## transition state of the gas-phase oxidative addition WCp2 + SiH2Cl2 → WH(SiHCl2)Cp2, on the singlet surface
ωB97X-D3(BJ) results
remark: spin-contaminated
magnitude of the imaginary wavenumber: 210 cm^-1
Hirshfeld group charge Q of the atoms originating from the first reactant: 0.10 e
magnitude of the net spin population on the first reactant's atoms: 0.09

## transition state of the gas-phase reaction Hf(N(CH3)2)3Cp + C6H5OH → Hf(OC6H5)(N(CH3)2)3 + CpH, singlet path; second reactant: a molecular model of a phenolic hydroxyl; surface modeled: an oxidised carbon mask, or a resist
ωB97X-D3(BJ) results
magnitude of the imaginary wavenumber: 1069 cm^-1
Hirshfeld group charge Q of the atoms originating from the first reactant: 0.06 e

## transition state for gas-phase oxidative addition of H2 to IrCl(CO)2 to give IrH2Cl(CO)2, singlet channel, step 2 out of 2
ωB97X-D3(BJ) results
magnitude of the imaginary wavenumber: 823 cm^-1
Hirshfeld group charge Q of the atoms originating from the first reactant: -0.08 e

## transition state of the gas-phase ligand exchange Cu(iPr-amd) + Al(CH3)2Cl → CuCl + Al(iPr-amd)(CH3)2, singlet path, step 2 of 2; iPr-amd: N,N'-diisopropylacetamidinate
ωB97X-D3(BJ) results
magnitude of the imaginary wavenumber: 57 cm^-1
Cu–Al bond length (additional bond between the reactants): 2.57 Å
Mayer bond order (MBO) of the additional Cu–Al bond linking the reactants: 0.19
Hirshfeld group charge Q of the atoms originating from the first reactant: 0.40 e

## the transition state of the gas-phase reaction NH3 + cyclo[OSiH2OSiH2] → NH2SiH2OSiH2OH, singlet path; second reactant: a molecular model of a siloxane ring of two Si; surface modeled: silica
ωB97X-D3(BJ) results
magnitude of the imaginary wavenumber: 269 cm^-1
Hirshfeld group charge Q of the atoms originating from the first reactant: 0.35 e

## transition state of the gas-phase protolysis IrCp(CO)2 + CH3OH → Ir(CH3O)(CO)2 + CpH, on the singlet surface
ωB97X-D3(BJ) results
magnitude of the imaginary wavenumber: 813 cm^-1
Hirshfeld group charge Q of the atoms originating from the first reactant: 0.06 e

## transition state of the gas-phase reaction Hf(CH3O)(MeCp)2(CH3) + HOSiH2OSiH2OH → Hf(OSiH2OSiH2OH)(CH3O)(MeCp)(CH3) + MeCpH, singlet path; second reactant: a molecular model of a pair of neighbouring silanols; surface modeled: silica; MeCpH: 1-methylcyclopentadiene
ωB97X-D3(BJ) results
magnitude of the imaginary wavenumber: 1216 cm^-1
Hirshfeld group charge Q of the atoms originating from the first reactant: 0.17 e

## transition state of the gas-phase reaction Hf(CH3O)3Cp + Si(NH2)4 → Hf(NHSi(NH2)3)(CH3O)3 + CpH, singlet path; second reactant: a molecular model of an amino group; surface modeled: silicon nitride
ωB97X-D3(BJ) results
remark: another of the model's groups binds in the highest saddle, which may lie too low
magnitude of the imaginary wavenumber: 1155 cm^-1
Hf–N bond length (additional bond between the reactants): 2.42 Å
Mayer bond order (MBO) of the additional Hf–N bond linking the reactants: 0.37
Hirshfeld group charge Q of the atoms originating from the first reactant: -0.13 e